Computed values

ML SnS2/ML Ga2Se3 vdW heterostructure (Ga2Se3 in the polar α-In2Se3 phase), 1×1 on 1×1 cells, the polar layer strained to fit by r²SCAN+rVV10 (remark: not checked against measurements) → magnitude of the dipole-induced potential step across an isolated α-In2Se3-type Ga2Se3 layer on this lattice 1.361 V
monolayer SnSe2 on a polar monolayer of α-In2Se3-type Ga2Se3, 1×1 on 1×1 cells, the polar layer strained to fit by r²SCAN+rVV10 (remark: not checked against measurements) → magnitude of the dipole-induced potential step across an isolated α-In2Se3-type Ga2Se3 layer on this lattice 1.253 V